Computed values

With r²SCAN, we obtain for tetragonal Sc3Pd12Ga in P4/mmm a mean Bader basin volume (Sc) of 9.9 Å³, a mean Bader basin volume (Pd) of 17.1 Å³ and a mean Bader basin volume (Ga) of 12.1 Å³. Calculations on hexagonal La3Rh2In4 in P-6 with r²SCAN yield a reflectance (450 nm) of 50 %, a reflectance (550 nm) of 56 %, a reflectance (633 nm) of 55 % and a reflectance (650 nm) of 54 %. With r2SCAN+rVV10 shifted to the HSE06 gap, we obtain for monoclinic C10H18O2 in C2 a refractive index at long wavelengths of 1.61, an electronic permittivity of 2.59, a refractive index at 589 nm of 1.63, a birefringence at long wavelengths of 0.084, a birefringence at 589 nm of 0.094 and a Abbe number of 52. With r²SCAN, we obtain for monoclinic CuP2O6 in C2/c a bulk modulus of 57 GPa. With r²SCAN, we obtain for rhombohedral In2Ta2NbS6 in R32 an electrons per atom (filled shells, In 5s) of 1.7, a band centre from the Fermi level (filled shells, In 5s) of -3.79 eV, an electrons per atom (filled shells, In 5p) of 1.1, an electrons per atom (filled shells, Ta 5d) of 3.9, an electrons per atom (filled shells, Nb 4d) of 4.1 and an electrons per atom (filled shells, S 3p) of 4.5. Calculations on AgMnF6 in I4/mmm with r2SCAN+U shifted to the HSE06 gap yield a calculated onset above band gap of 0.28 eV, an onset of direct absorption at 10 per μm of 2.68 eV, a direct absorption at 589 nm of 0.00 per μm and an efficiency of an ideal solar cell 0.5 μm thick by direct absorption of 15.5 %. With r²SCAN, we obtain for orthorhombic Hf2Zr3Zn3 in Immm a field gradient Vzz (Hf) of -7.20 ×10²¹ V/m², a field gradient's asymmetry (Hf) of 0.69, a quadrupole coupling size (Hf) of 587 MHz and a highest NQR line (Hf) of 119 MHz. Calculations on Ti3W2O12 in Pbcn with r²SCAN yield a mean Bader charge (Ti) of 2.30 e, a mean Bader charge (W) of 3.25 e and a mean Bader charge (O) of -1.12 e. With r²SCAN, we obtain for half-Heusler HoAuPb a colour CIELAB (L*) of 80, a colour CIELAB (a*) of -1, a colour CIELAB (b*) of 3 and a colour CIELAB (C*) of 4. Calculations on monoclinic CsHSO4 with r²SCAN yield an electron density of states mass of 0.50 m_e, an effective density of conduction states at 300 K of 8.8e+18 per cm³, a distance to the next conduction band of 1.47 eV, a hole mass of 29 m_e, a hole density of states mass of 20 m_e and an effective density of valence states at 300 K of 2.3e+21 per cm³. With r²SCAN, we obtain for triclinic Ag2S2O7 in P-1 a shear modulus of 10.3 GPa, a Young's modulus of 28.6 GPa, a Poisson ratio of 0.39, a density of 4.43 g/cm³, a hydrostatic bulk modulus of 38.6 GPa and a universal anisotropy index of 2.3. Calculations on orthorhombic Sr3Pd2Au9 in Immm with r²SCAN yield a colour CIELAB (L*) of 74, a colour CIELAB (a*) of 3, a colour CIELAB (b*) of 0.00 and a colour CIELAB (C*) of 3.